Task: estimate the DFT-LDA result for zirconium chloride (P2/c) (remark: doubtful).
Answer: direction-averaged hole mass m_h (harmonic mean) 1.400 m₀

Task: estimate the DFT-LDA result for a sheet of CdF2.
Answer: valence band maximum below the vacuum level 9.16 eV

Task: estimate the GGA-PBEsol result for Cd3HgSe2Te2 (P3m1).
Answer: a-axis lattice constant 4.454 angstrom, lattice parameter c 14.59 angstrom, crystallographic density D_x 6.302 g/cm³, average nearest-neighbor distance ⟨d_NN⟩ 2.690 angstrom and average distance between Se and its 4 nearest neighbours 2.675 angstrom

Q: What does GGA-PBE give for HfS4Ti (Cmmm) (remark: doubtful: it includes the strain energy of another functional's geometry)?
A: The E_form is -1.29 eV/atom.